Calculated properties

Cl substituting for Al at the Σ3 (112)[1-10] symmetric tilt grain boundary in NiAl with the CsCl structure (substituting on the most open Al site, one solute atom per 0.80 nm²) was studied in DFT (r2SCAN) (remark: not checked against measurements), where its segregation energy E_seg (zero: solute substituting in bulk NiAl, negative: bound) equals -0.56 eV.
Al-site S at the coincidence interface of NiAl(110) on O-terminated α-quartz SiO2(0001) (A = 1.74 nm² per solute, coincidence lattice of 15:8 surface meshes, azimuthal rotation 30°, SiO2 strained by 2.9% and 0.8%) was studied in RPBE (remark: not checked against measurements; an idealized interface, with no sites tried inside the SiO2; the partner has distorted; a lower, rearranged form isn't counted; the solute relaxes over 1 Å off that site), where its lowest segregation energy, referenced to a substitutional site in bulk NiAl (negative values favour segregation) equals -2.41 eV.